First-principles data

## Si(001)-2x1:Cl, reaction GeH4(g) + Cl* → H* + GeH3Cl(g) (exchange with a surface group; the two bonds swap partners) at a surface Si atom, slab model with a 2.36 nm² lateral cell
RPBE//r2SCAN+rVV10 results
remark: not checked against measurements
Ea (relative to the adsorbed state): 2.07 eV
apparent barrier referenced to separated reactants: 2.19 eV
ΔE‡_rev (adsorbed products): 1.16 eV
overall reaction barrier, maximum energy rise from any state to a subsequent state, including product desorption: 2.19 eV

## a-SiO₂, 1.4 free OH per square nanometre, ligand transfer O* + PCl3 → O-PCl2* + Cl*, which hands Cl to a top Si atom (originally bonded to 4 O), periodic surface cell, 1.45 nm² in area
ωB97M-V//r2SCAN+rVV10 results
remark: not checked against measurements; one patch of a glass that a learned potential made; the site is in a strained three-membered ring; the surface is metastable, as it has a lower form
activation energy Ea, referenced to the adsorbed state: 1.59 eV
energy of the TS referenced to the separated reactants: 1.05 eV
activation barrier in the reverse direction: 2.68 eV
overall barrier height, max(Ej − Ei) for state j after state i: 1.59 eV